compound	space group	case	functional	ionization energy [eV]
HfTeSe (001)	P2<sub>1</sub>/m	-	r²SCAN+D4	5.06
In2O(PO4)	P-1	(10-2) surface	DFT (r2SCAN)	6.55